First-principles data

formula	space group	system	functional	remark	result
Sc3PdNi2	P4/mmm	(110) surface, 9.0 Å film	PBEsol	-	E_surf 1.40 J/m2
TaW2	I4/mmm, no. 139	neutral point defect V_W, in the tungsten-rich limit, using a cell of 27 atoms	PET-OMat-S (machine-learned potential)	-	formation energy E_f 4.07 eV
LuAuAl	P31m, no. 157	-	r²SCAN	-	density of electronic states g(E) within roughly 0.4 eV on either side of the Fermi level 0.453 states/eV per atom
CaLa2Pd2	P4/mbm, no. 127	-	r²SCAN	-	atomic volume 27.1 A^3/atom
Hf3ZrSSe7	P3m1, no. 156	point defect Bi_Se (site 7 of 7), substituted fraction x = 1/21	HSE06+D3(BJ)	-	calculated HOMO-LUMO gap 0.000 eV
Ti2WMoC3	P1, no. 1	point defect Cr_Ti (site 2 of 2), substituted fraction x = 1/8	BEEF-vdW	doubtful: it includes the strain energy of another functional's geometry	energy of substitution 2.17 eV
(100) FeBi2F8 surface	C2/m, no. 12	9.3-Å-thick slab	HSE06	-	E_surf 0.76 J/m2
AgCu19	P-1, no. 2	-	MS1	-	density of electronic states g(E) within roughly 0.4 eV on either side of the Fermi level 0.292 states/eV per atom
K6InTe4Cl	P63mc	I substituting for Te (4-fold site), 1 in 8	r²SCAN+D3(BJ)-ATM	-	energy of substitution 0.21 eV
SrFeO6I	P312, no. 149	-	r²SCAN	not the ground state; doubtful	orientationally averaged effective hole mass (harmonic average) 4.085 m_0
(11-20) YScPd4Sn2 surface	R-3m, no. 166	6.9-Å-thick slab	HSE06	-	electron work function 3.79 eV
(10-10) TaPd3 surface	P63/mmc, no. 194	14.2-Å-thick slab	PBEsol	-	calculated band gap Eg 0.00 eV
half-Heusler ZrPdGe	F-43m	(110) surface, 4.3 Å film	LAK	-	ionization energy 4.04 eV
Ti3Sn	Cmcm	(010) surface, 10.4 Å film	PBEsol	-	electron work function 4.10 eV
Ti2TaNbO8	Cm, no. 8	point defect Cl_O (site 1 of 8), substituted fraction x = 1/32	MACE-MPA-0 (machine-learned potential)	-	energy of substitution 2.86 eV
Ti6In2N	P-3m1, no. 164	neutral point defect V_In, periodic cell with 27 atoms	r²SCAN	-	average nearest-neighbor outward relaxation at the defect site -0.009 Å; largest displacement magnitude among host-lattice atoms 0.034 Å